{"compound": "(10-10) trigonal IrRhPd surface", "space_group": "#164", "system": "7.0 Å film", "method": "HSE03", "remark": "doubtful: it includes the strain energy of another functional's geometry", "surface energy [J/m2]": 2.3}